Calculated properties

According to optPBE-vdW, Y2AgSe (Cmcm) (remark: doubtful: it includes the strain energy of another functional's geometry) has an E_f of -1.09 eV per atom.
According to r²SCAN+rVV10, Pd3Ni3Ge2Si (P-62m) (remark: doubtful: it includes the strain energy of another functional's geometry) has an E_f of -0.50 eV per atom.